Ag$_3$Cr(NH$_3$)$_6$(CN)$_6$·2H$_2$O in #2 | r2SCAN+rVV10 | rms vibrational amplitude of N in the a direction at 298 K: 0.192 angstrom | root-mean-square displacement of nitrogen atoms along b at 298 K: 0.181 angstrom | 298 K rms displacement ⟨u_c²⟩^(1/2) of nitrogen atoms: 0.187 angstrom | rms vibrational amplitude of H in the a direction at 298 K: 0.253 angstrom | root-mean-square displacement of hydrogen atoms along b at 298 K: 0.242 angstrom | 298 K rms displacement ⟨u_c²⟩^(1/2) of hydrogen atoms: 0.255 angstrom
Mg2RuO4 in P4122 | DFT (r2SCAN) | 298 K rms displacement ⟨u_c²⟩^(1/2) of magnesium atoms: 0.073 angstrom | root mean square atomic displacement (Mg, ⊥ c, 298 K): 0.070 angstrom | 298 K rms displacement ⟨u_c²⟩^(1/2) of ruthenium atoms: 0.055 angstrom | root mean square atomic displacement (Ru, ⊥ c, 298 K): 0.056 angstrom | 298 K rms displacement ⟨u_c²⟩^(1/2) of oxygen atoms: 0.073 angstrom | root mean square atomic displacement (O, ⊥ c, 298 K): 0.072 angstrom
Gd4Al4O11 in Pm | DFT (r2SCAN) | rms vibrational amplitude of O in the a direction at 298 K: 0.068 angstrom | root-mean-square displacement of oxygen atoms along b at 298 K: 0.072 angstrom | 298 K rms displacement ⟨u_c²⟩^(1/2) of oxygen atoms: 0.070 angstrom
Ba3Er2Cu2PtO10 in C2/m | DFT (r2SCAN) | rms vibrational amplitude of Cu in the a direction at 298 K: 0.069 angstrom | root-mean-square displacement of copper atoms along b at 298 K: 0.069 angstrom | 298 K rms displacement ⟨u_c²⟩^(1/2) of copper atoms: 0.072 angstrom | rms vibrational amplitude of Pt in the a direction at 298 K: 0.056 angstrom | root-mean-square displacement of platinum atoms along b at 298 K: 0.059 angstrom | 298 K rms displacement ⟨u_c²⟩^(1/2) of platinum atoms: 0.053 angstrom
AgZnF$_6$ in #163 | DFT (r2SCAN) | 298 K rms displacement ⟨u_c²⟩^(1/2) of silver atoms: 0.076 angstrom | root mean square atomic displacement (Ag, ⊥ c, 298 K): 0.085 angstrom | 298 K rms displacement ⟨u_c²⟩^(1/2) of zinc atoms: 0.087 angstrom | root mean square atomic displacement (Zn, ⊥ c, 298 K): 0.095 angstrom | 298 K rms displacement ⟨u_c²⟩^(1/2) of fluorine atoms: 0.121 angstrom | root mean square atomic displacement (F, ⊥ c, 298 K): 0.118 angstrom
BaMgO$_2$ in #63 | DFT (r2SCAN) | rms vibrational amplitude of O in the a direction at 298 K: 0.089 angstrom | root-mean-square displacement of oxygen atoms along b at 298 K: 0.091 angstrom | 298 K rms displacement ⟨u_c²⟩^(1/2) of oxygen atoms: 0.106 angstrom
BiFePtO6 in P-31c | r2SCAN+U | 298 K rms displacement ⟨u_c²⟩^(1/2) of oxygen atoms: 0.087 angstrom | root mean square atomic displacement (O, ⊥ c, 298 K): 0.076 angstrom
Ba3Ca2Si2N6 in C2/c | DFT (r2SCAN) | rms vibrational amplitude of Si in the a direction at 298 K: 0.070 angstrom | root-mean-square displacement of silicon atoms along b at 298 K: 0.073 angstrom | 298 K rms displacement ⟨u_c²⟩^(1/2) of silicon atoms: 0.071 angstrom | rms vibrational amplitude of N in the a direction at 298 K: 0.095 angstrom | root-mean-square displacement of nitrogen atoms along b at 298 K: 0.094 angstrom | 298 K rms displacement ⟨u_c²⟩^(1/2) of nitrogen atoms: 0.088 angstrom
Rb$_2$K$_2$HgSb$_2$ in #166 | r2SCAN+rVV10 | 298 K rms displacement ⟨u_c²⟩^(1/2) of rubidium atoms: 0.258 angstrom | root mean square atomic displacement (Rb, ⊥ c, 298 K): 0.173 angstrom | 298 K rms displacement ⟨u_c²⟩^(1/2) of potassium atoms: 0.172 angstrom | root mean square atomic displacement (K, ⊥ c, 298 K): 0.195 angstrom | 298 K rms displacement ⟨u_c²⟩^(1/2) of mercury atoms: 0.149 angstrom | root mean square atomic displacement (Hg, ⊥ c, 298 K): 0.172 angstrom
beta-gallium(II) sulfide | r2SCAN+rVV10 | 298 K rms displacement ⟨u_c²⟩^(1/2) of gallium atoms: 0.111 angstrom | root mean square atomic displacement (Ga, ⊥ c, 298 K): 0.101 angstrom | 298 K rms displacement ⟨u_c²⟩^(1/2) of sulfur atoms: 0.119 angstrom | root mean square atomic displacement (S, ⊥ c, 298 K): 0.094 angstrom
LiSmEu2O4 in Pnma | DFT (r2SCAN) | rms vibrational amplitude of Eu in the a direction at 298 K: 0.077 angstrom | root-mean-square displacement of europium atoms along b at 298 K: 0.074 angstrom | 298 K rms displacement ⟨u_c²⟩^(1/2) of europium atoms: 0.087 angstrom | rms vibrational amplitude of O in the a direction at 298 K: 0.086 angstrom | root-mean-square displacement of oxygen atoms along b at 298 K: 0.082 angstrom | 298 K rms displacement ⟨u_c²⟩^(1/2) of oxygen atoms: 0.090 angstrom
Cs2CeBr4Cl2 in C2/m | r2SCAN+rVV10 | rms vibrational amplitude of Br in the a direction at 298 K: 0.189 angstrom | root-mean-square displacement of bromine atoms along b at 298 K: 0.162 angstrom | 298 K rms displacement ⟨u_c²⟩^(1/2) of bromine atoms: 0.181 angstrom | rms vibrational amplitude of Cl in the a direction at 298 K: 0.163 angstrom | root-mean-square displacement of chlorine atoms along b at 298 K: 0.227 angstrom | 298 K rms displacement ⟨u_c²⟩^(1/2) of chlorine atoms: 0.192 angstrom